At the DFT (r2SCAN) level, orthorhombic RuSb [Pnma, No. 62] (remark: not checked against measurements) shows a ballistic conductance per unit area across the (111) plane of 0.664 ×10¹⁵ S/m² and a ⟨G/A⟩ in the ballistic limit, averaged over all plane normals of 0.610 ×10¹⁵ S/m².
According to r2SCAN+SOC, NbPtGe [Pnma] (r2SCAN structure, axes b < a < c) has a ballistic conductance per unit area across the (111) plane of 0.316 ×10¹⁵ S/m².
According to hybrid DFT (HSE06), orthorhombic TaRuTe4 [Pmn21, No. 31] (r2SCAN-relaxed structure, a < b < c) (remark: without dispersion, so weakly bound layers or chains may lie too far apart) has a ballistic conductance per unit area across the (001) plane of 0.0569 ×10¹⁵ S/m², a ballistic conductance per unit area across the (100) plane of 0.266 ×10¹⁵ S/m², a ballistic conductance per unit area across the (010) plane of 0.0649 ×10¹⁵ S/m², a ballistic conductance per unit area across the (110) plane of 0.255 ×10¹⁵ S/m², a ballistic conductance per unit area across the (101) plane of 0.257 ×10¹⁵ S/m² and a ballistic conductance per unit area across the (011) plane of 0.0647 ×10¹⁵ S/m².
At the hybrid DFT (HSE06) level, A15 V3Sb (at the r2SCAN equilibrium geometry) (remark: this method found a gap on its coarse mesh, which may be false) shows a ballistic conductance per unit area across the (001) plane of 0.153 ×10¹⁵ S/m², a ballistic conductance per unit area across the (110) plane of 0.161 ×10¹⁵ S/m² and a ballistic conductance per unit area across the (111) plane of 0.163 ×10¹⁵ S/m².
At the RPBE level, cubic Li2PdIn [F-43m, No. 216] (remark: not checked against measurements) shows a ballistic conductance per unit area across the (001) plane of 0.810 ×10¹⁵ S/m², a ballistic conductance per unit area across the (110) plane of 0.772 ×10¹⁵ S/m², a ballistic conductance per unit area across the (111) plane of 0.796 ×10¹⁵ S/m² and a ⟨G/A⟩ in the ballistic limit, averaged over all plane normals of 0.791 ×10¹⁵ S/m².
At the DFT (r2SCAN) level, tetragonal CaCu4P2 [P42/mnm, No. 136] (at the r2SCAN equilibrium geometry) shows a ballistic conductance per unit area across the (001) plane of 0.314 ×10¹⁵ S/m², a ballistic conductance per unit area across the (100) plane of 0.177 ×10¹⁵ S/m², a ballistic conductance per unit area across the (110) plane of 0.181 ×10¹⁵ S/m², a ballistic conductance per unit area across the (101) plane of 0.308 ×10¹⁵ S/m² and a ballistic conductance per unit area across the (111) plane of 0.297 ×10¹⁵ S/m².
At the LAK level, hexagonal ScOsGe [P-62m, No. 189] (at the r2SCAN equilibrium geometry) shows a ballistic conductance per unit area across the (0001) plane of 0.370 ×10¹⁵ S/m², a ballistic conductance per unit area across the (10-10) plane of 0.0658 ×10¹⁵ S/m², a ballistic conductance per unit area across the (11-20) plane of 0.0661 ×10¹⁵ S/m² and a ballistic conductance per unit area across the (10-11) plane of 0.322 ×10¹⁵ S/m².
According to DFT (r2SCAN), cubic CaAu5 [F-43m, No. 216] (at the r2SCAN equilibrium geometry) has a ballistic conductance per unit area across the (001) plane of 0.375 ×10¹⁵ S/m², a ballistic conductance per unit area across the (110) plane of 0.379 ×10¹⁵ S/m² and a ballistic conductance per unit area across the (111) plane of 0.381 ×10¹⁵ S/m².
At the hybrid DFT (HSE06) level, hexagonal HfCo6Ge6 [P6/mmm, No. 191] (at the r2SCAN equilibrium geometry) shows a ballistic conductance per unit area across the (0001) plane of 0.682 ×10¹⁵ S/m², a ballistic conductance per unit area across the (10-10) plane of 0.294 ×10¹⁵ S/m², a ballistic conductance per unit area across the (11-20) plane of 0.302 ×10¹⁵ S/m² and a ballistic conductance per unit area across the (10-11) plane of 0.431 ×10¹⁵ S/m².
At the LAK level, orthorhombic TiPdSi [Pnma, No. 62] (structure optimized with r2SCAN, axes chosen so that c > a > b) shows a ballistic conductance per unit area across the (111) plane of 0.0741 ×10¹⁵ S/m².
According to hybrid DFT (HSE06), LaPd2Si2 [I4/mmm] (remark: not checked against measurements) has a ballistic conductance per unit area across the (001) plane of 0.737 ×10¹⁵ S/m², a ballistic conductance per unit area across the (100) plane of 0.522 ×10¹⁵ S/m², a ballistic conductance per unit area across the (110) plane of 0.507 ×10¹⁵ S/m², a ballistic conductance per unit area across the (101) plane of 0.581 ×10¹⁵ S/m², a ballistic conductance per unit area across the (111) plane of 0.540 ×10¹⁵ S/m² and a ⟨G/A⟩ in the ballistic limit, averaged over all plane normals of 0.612 ×10¹⁵ S/m².
According to DFT (PBEsol), orthorhombic BaGe [Cmcm, No. 63] (r2SCAN cell and atomic positions, with b > a > c) has a ballistic conductance per unit area across the (111) plane of 0.167 ×10¹⁵ S/m².
At the r2SCAN+SOC level, Sr2GeN2 [Cmce] (r2SCAN structure, axes a < b < c) (remark: its Fermi surface is small, so slight doping could change this greatly) shows a ballistic conductance per unit area across the (111) plane of 0.0304 ×10¹⁵ S/m².
According to r2SCAN+SOC, LiHg3 [P63/mmc] (r2SCAN structure) has a ballistic conductance per unit area across the (0001) plane of 0.610 ×10¹⁵ S/m², a ballistic conductance per unit area across the (10-10) plane of 0.490 ×10¹⁵ S/m², a ballistic conductance per unit area across the (11-20) plane of 0.505 ×10¹⁵ S/m² and a ballistic conductance per unit area across the (10-11) plane of 0.587 ×10¹⁵ S/m².
According to DFT (r2SCAN), W2OsB2 [Pnnm] (r2SCAN structure, axes c < a < b) has a ballistic conductance per unit area across the (001) plane of 0.649 ×10¹⁵ S/m², a ballistic conductance per unit area across the (100) plane of 0.434 ×10¹⁵ S/m², a ballistic conductance per unit area across the (010) plane of 0.518 ×10¹⁵ S/m², a ballistic conductance per unit area across the (110) plane of 0.471 ×10¹⁵ S/m², a ballistic conductance per unit area across the (101) plane of 0.614 ×10¹⁵ S/m² and a ballistic conductance per unit area across the (011) plane of 0.639 ×10¹⁵ S/m².
At the hybrid DFT (HSE06) level, hexagonal Zr5ZnSn3 [P63/mcm, No. 193] (at the r2SCAN equilibrium geometry) shows a ballistic conductance per unit area across the (0001) plane of 0.499 ×10¹⁵ S/m², a ballistic conductance per unit area across the (10-10) plane of 0.213 ×10¹⁵ S/m², a ballistic conductance per unit area across the (11-20) plane of 0.216 ×10¹⁵ S/m² and a ballistic conductance per unit area across the (10-11) plane of 0.428 ×10¹⁵ S/m².
At the DFT (PBEsol) level, hexagonal Zr5Sn3S [P63/mcm, No. 193] (at the r2SCAN equilibrium geometry) shows a ballistic conductance per unit area across the (0001) plane of 0.340 ×10¹⁵ S/m², a ballistic conductance per unit area across the (10-10) plane of 0.197 ×10¹⁵ S/m², a ballistic conductance per unit area across the (11-20) plane of 0.203 ×10¹⁵ S/m² and a ballistic conductance per unit area across the (10-11) plane of 0.301 ×10¹⁵ S/m².
At the r2SCAN+SOC level, tetragonal BaIr2P2 [I4/mmm, No. 139] (at the r2SCAN equilibrium geometry) shows a ballistic conductance per unit area across the (001) plane of 0.433 ×10¹⁵ S/m², a ballistic conductance per unit area across the (100) plane of 0.489 ×10¹⁵ S/m², a ballistic conductance per unit area across the (110) plane of 0.483 ×10¹⁵ S/m², a ballistic conductance per unit area across the (101) plane of 0.489 ×10¹⁵ S/m² and a ballistic conductance per unit area across the (111) plane of 0.486 ×10¹⁵ S/m².
According to DFT (PBEsol), orthorhombic CuTe (r2SCAN-relaxed structure, a < b < c) (remark: without dispersion, so weakly bound layers or chains may lie too far apart; the lattice has imaginary phonons at 295 K in one or more functionals) has a ballistic conductance per unit area across the (111) plane of 0.605 ×10¹⁵ S/m².
According to r2SCAN+SOC, orthorhombic ZrAu3 [Pmmn, No. 59] (axes labelled so that a is shorter than b) (remark: not checked against measurements) has a ballistic conductance per unit area across the (001) plane of 0.372 ×10¹⁵ S/m², a ballistic conductance per unit area across the (100) plane of 0.426 ×10¹⁵ S/m², a ballistic conductance per unit area across the (010) plane of 0.632 ×10¹⁵ S/m², a ballistic conductance per unit area across the (110) plane of 0.503 ×10¹⁵ S/m², a ballistic conductance per unit area across the (101) plane of 0.431 ×10¹⁵ S/m² and a ballistic conductance per unit area across the (011) plane of 0.515 ×10¹⁵ S/m².
At the LAK level, Pt5Ga3 [Cmmm] (r2SCAN structure, axes c < a < b) (remark: the lattice has imaginary phonons at 295 K in one or more functionals) shows a ballistic conductance per unit area across the (111) plane of 0.528 ×10¹⁵ S/m².
According to DFT (r2SCAN), orthorhombic La2InSi2 [Pbam, No. 55] (r2SCAN cell and atomic positions, with b > a > c) has a ballistic conductance per unit area across the (001) plane of 0.340 ×10¹⁵ S/m², a ballistic conductance per unit area across the (100) plane of 0.148 ×10¹⁵ S/m², a ballistic conductance per unit area across the (010) plane of 0.182 ×10¹⁵ S/m², a ballistic conductance per unit area across the (110) plane of 0.156 ×10¹⁵ S/m², a ballistic conductance per unit area across the (101) plane of 0.300 ×10¹⁵ S/m² and a ballistic conductance per unit area across the (011) plane of 0.328 ×10¹⁵ S/m².
At the r2SCAN+SOC level, hexagonal YMgPd [P-62m, No. 189] (at the r2SCAN equilibrium geometry) shows a ballistic conductance per unit area across the (0001) plane of 0.585 ×10¹⁵ S/m², a ballistic conductance per unit area across the (10-10) plane of 0.328 ×10¹⁵ S/m², a ballistic conductance per unit area across the (11-20) plane of 0.328 ×10¹⁵ S/m² and a ballistic conductance per unit area across the (10-11) plane of 0.552 ×10¹⁵ S/m².
At the DFT (PBEsol) level, trigonal Li5In4 [P-3m1, No. 164] (at the r2SCAN equilibrium geometry) shows a ballistic conductance per unit area across the (0001) plane of 0.319 ×10¹⁵ S/m², a ballistic conductance per unit area across the (10-10) plane of 0.317 ×10¹⁵ S/m², a ballistic conductance per unit area across the (11-20) plane of 0.320 ×10¹⁵ S/m² and a ballistic conductance per unit area across the (10-11) plane of 0.315 ×10¹⁵ S/m².
At the RPBE level, B2 ScRu [Pm-3m, No. 221] (remark: not checked against measurements) shows a ballistic conductance per unit area across the (001) plane of 1.04 ×10¹⁵ S/m², a ballistic conductance per unit area across the (110) plane of 1.18 ×10¹⁵ S/m², a ballistic conductance per unit area across the (111) plane of 1.23 ×10¹⁵ S/m² and a ⟨G/A⟩ in the ballistic limit, averaged over all plane normals of 1.16 ×10¹⁵ S/m².
According to hybrid DFT (HSE06), orthorhombic ScPtGa [Pnma, No. 62] (structure optimized with r2SCAN, axes chosen so that c > a > b) has a ballistic conductance per unit area across the (111) plane of 0.561 ×10¹⁵ S/m².
At the DFT (r2SCAN) level, L12 Pt3Ag [Pm-3m, No. 221] (at the r2SCAN equilibrium geometry) shows a ballistic conductance per unit area across the (001) plane of 1.07 ×10¹⁵ S/m², a ballistic conductance per unit area across the (110) plane of 1.07 ×10¹⁵ S/m² and a ballistic conductance per unit area across the (111) plane of 1.04 ×10¹⁵ S/m².
At the DFT (r2SCAN) level, orthorhombic LuSn2 [Cmcm, No. 63] (r2SCAN cell and atomic positions, with b > a > c) shows a ballistic conductance per unit area across the (001) plane of 0.586 ×10¹⁵ S/m², a ballistic conductance per unit area across the (100) plane of 0.492 ×10¹⁵ S/m², a ballistic conductance per unit area across the (010) plane of 0.418 ×10¹⁵ S/m², a ballistic conductance per unit area across the (110) plane of 0.486 ×10¹⁵ S/m², a ballistic conductance per unit area across the (101) plane of 0.526 ×10¹⁵ S/m² and a ballistic conductance per unit area across the (011) plane of 0.586 ×10¹⁵ S/m².
According to RPBE, L12 MgAg3 (remark: not checked against measurements) has a ballistic conductance per unit area across the (001) plane of 0.808 ×10¹⁵ S/m², a ballistic conductance per unit area across the (110) plane of 0.866 ×10¹⁵ S/m², a ballistic conductance per unit area across the (111) plane of 0.846 ×10¹⁵ S/m² and a ⟨G/A⟩ in the ballistic limit, averaged over all plane normals of 0.841 ×10¹⁵ S/m².
At the DFT (r2SCAN) level, D022 Al3Nb (at the r2SCAN equilibrium geometry) shows a ballistic conductance per unit area across the (001) plane of 0.101 ×10¹⁵ S/m², a ballistic conductance per unit area across the (100) plane of 0.0874 ×10¹⁵ S/m², a ballistic conductance per unit area across the (110) plane of 0.0857 ×10¹⁵ S/m², a ballistic conductance per unit area across the (101) plane of 0.0948 ×10¹⁵ S/m² and a ballistic conductance per unit area across the (111) plane of 0.0911 ×10¹⁵ S/m².
At the DFT (r2SCAN) level, ε-Au3In (axes labelled so that a is shorter than b) (remark: not checked against measurements) shows a ballistic conductance per unit area across the (111) plane of 0.803 ×10¹⁵ S/m² and a ⟨G/A⟩ in the ballistic limit, averaged over all plane normals of 0.797 ×10¹⁵ S/m².
At the DFT (r2SCAN) level, L12 NbRu3 (at the r2SCAN equilibrium geometry) shows a ballistic conductance per unit area across the (001) plane of 1.53 ×10¹⁵ S/m², a ballistic conductance per unit area across the (110) plane of 1.52 ×10¹⁵ S/m² and a ballistic conductance per unit area across the (111) plane of 1.55 ×10¹⁵ S/m².